First-principles data

Task: estimate the ωB97X-D3(BJ) result for the product complex of the gas-phase ligand exchange WH(O)F3 + SiH4 → WH2(O)F2 + SiH3F (singlet).
Answer: Si-F bond distance (bond that forms during the reaction) 1.64 Å and Mayer bond index of the Si-F bond that the reaction creates 0.90

Q: What does ωB97X-D3(BJ) give for the protonolysis reaction SiH₂FI(g) + HF(g) → SiH₂F₂(g) + HI(g)?
A: The r_Si–F (new bond in product 1) is 1.59 Å, the Mayer bond order of the new Si-F bond in the first product is 1.12, the Hirshfeld charge of Si in the first product is 0.53 e, the d(H–I) of the new bond in the second product is 1.61 Å and the Mayer bond order (MBO) of the newly formed H–I bond in the second product is 0.99.